Q: What does DFT-HSE06 give for orthorhombic Zn2AgLa (001) in Pnma, orthorhombic (10.2 Å thick) (remark: doubtful: it includes the strain energy of another functional's geometry)?
A: The surface energy is 0.86 J/m2.

Q: What does HISS give for monoclinic Cu3TiO4 (010) in Cm, monoclinic (7.3 Å thick) (remark: doubtful: it includes the strain energy of another functional's geometry)?
A: The surface energy is 0.59 J/m2.

Task: estimate the HISS result for monoclinic Al2La8Ge (001) in C2/m, monoclinic (20.1 Å thick) (remark: doubtful: it includes the strain energy of another functional's geometry).
Answer: surface energy 0.86 J/m2

Q: What does DFT-PBEsol give for trigonal NiPt2Ti3Si3 (11-20) in P3m1, trigonal (6.1 Å thick)?
A: The surface energy is 2.36 J/m2.